{"formula": "wurtzite aluminum nitride", "case": "Li_Al–Hᵢ center, charge 0, Cs but nearly C3v symmetry, local vibrational mode: the only one, mainly a stretch of N-H", "xc": "PBEsol at r²SCAN's lattice", "ν_harm [1/cm]": 3429}
{"formula": "SiO₂(101) (α-cristobalite, 4.9 NH₂/nm²)", "case": "band of the bend of NH bonded to two Si (one mode per cell) at the reacting site after the step N-H* + SiMe3(NMe2) → N-SiMe3* + HNMe2, computational cell 1.6 nm² in area", "xc": "rev-vdW-DF2", "remark": "such values missed their lab check in r2SCAN+rVV10; one of several forms of this termination; the product may have lower forms", "ν̃_harm [1/cm]": 1196}
{"formula": "clean Si(001)-2×1", "case": "band of the Sb-H stretch of SbH2 bonded to Si (the higher in wavenumber of 2 such; one mode per cell) at the reacting site after the step SbH3(g) → SbH2* + H* (at the two atoms of one dimer (bare Si and bare Si)), 2.4 nm² cell", "xc": "rev-vdW-DF2", "remark": "the product may have lower forms", "ν̃_harm [1/cm]": 1823}
{"formula": "InGaZnO4", "sg": "P2/m", "case": "Si on Ga's site next to a vacancy of O, Ga and Zn ordered in rows, charge +1, C1 but nearly Cs symmetry, local vibrational mode: the highest of 4, mainly a stretch of O-Si", "xc": "RPBE at r²SCAN's lattice", "remark": "its lab check passed, but had no case like this", "ν_harm [1/cm]": 904}
{"formula": "hydroxylated m-HfO₂(1̄11) with 2.3 terminal and 2.3 bridging OH groups per nm²", "case": "loss peak (mostly the O-H stretch of hydrogen-bonded OH bonded to two Hf) in the infrared difference spectrum (after less before, reacting groups only, field normal to the surface, 20 cm-1 line width) of the step Mo(CO)6 → Mo(CO)5* + CO, computational cell 1.3 nm² in area", "xc": "r²SCAN+rVV10", "remark": "such values missed their lab check in r2SCAN+rVV10; the product may have lower forms", "ν̃_harm [1/cm]": 3112}
{"formula": "germanium (100)-(2×1) surface with one OH group and one hydrogen atom per dimer and the groups lined up on one side of the row", "case": "band of the Ge-O stretch of OH bonded to Ge (2 modes per cell) at the reacting site before the step O-H* + HfCl4 → O-HfCl3* + HCl, computational cell 1.3 nm² in area", "xc": "PBEsol", "harmonic freq. (intensity-weighted avg.) [1/cm]": 632}
{"formula": "(0001) surface of β-Si₃N₄ bearing 6.0 NH₂ and 6.0 NH per square nanometer", "case": "band of the symmetric N-H stretch of weakly hydrogen-bonded NH2 bonded to Si (one mode per cell) at the reacting site after the step N-H* + HfCp(NMe2)3 → N-Hf(C5H5)(NMe2)2* + HNMe2, computational cell 1.5 nm² in area", "xc": "PBEsol", "remark": "such values missed their lab check in r2SCAN+rVV10; the product may have lower forms", "ν̃_harm [1/cm]": 3383}
{"formula": "ordered Hf₀.₅Zr₀.₅O₂", "sg": "Pc, No. 7", "case": "Hᵢ, polar orthorhombic phase, Hf and Zr in alternate (001) planes, charge +1, C1 symmetry, local vibrational mode: the highest of 3, mainly a stretch of O-H", "xc": "RPBE at r²SCAN's lattice", "ν_harm [1/cm]": 3474}
{"formula": "bixbyite In2O3", "sg": "Ia-3", "case": "N on O's site, charge -1, C1 symmetry, local vibrational mode: the only one, mainly a stretch of In-N", "xc": "RPBE at r²SCAN's lattice", "remark": "its lab check passed, but had no case like this", "ν_harm [1/cm]": 699}
{"formula": "bare Ru(0001)", "case": "band of the up-and-down vibration of H bonded to three Ru (2 modes per cell) at the reacting site after the step H2 → H* + H* (H2 dissociates at a bond to H), 1.0 nm² cell", "xc": "PBEsol", "remark": "such values missed their lab check in r2SCAN+rVV10; the product may have lower forms", "harmonic freq. (intensity-weighted avg.) [1/cm]": 1127}
{"formula": "gaseous ReO2F⁻", "case": "doublet, anion of: fluorodioxorhenium", "xc": "ωB97X-D3(BJ)", "harmonic wavenumber of normal mode 1 of 6 in order of increasing frequency [1/cm]": 174, "harmonic wavenumber of normal mode 2 of 6 in order of increasing frequency [1/cm]": 186, "harmonic wavenumber of normal mode 3 of 6 in order of increasing frequency [1/cm]": 286, "harmonic wavenumber of normal mode 4 of 6 in order of increasing frequency [1/cm]": 601, "harmonic wavenumber of normal mode 5 of 6 in order of increasing frequency [1/cm]": 927, "harmonic wavenumber of normal mode 6 of 6 in order of increasing frequency [1/cm]": 1028}
{"formula": "α-aluminum oxide", "sg": "R3̄c, No. 167", "case": "Ca_Al–Hᵢ center, charge +2, C1 symmetry, local vibrational mode: the 2nd highest of 2, a bend or wag of H across its bond to O", "xc": "r2SCAN", "ν_harm [1/cm]": 1244, "harmonic LVM frequency ω after D-for-H substitution at the defect [1/cm]": 918}